Calculated properties

At the WC level, S1 Se1 Ta1 [R3m] shows a calculated band gap of 0.0 eV. In the lab, S1 Se1 Ta1 (1T, P-3m1) shows a band gap of 0 eV (a metal, no gap).

According to DD-r2SCANH, Al2 Se3 [I41md] has a calculated band gap of 4.2 eV. Experiment gives Al2 Se3 (defect wurtzite, P63mc) a band gap of 3.1 eV (300 K).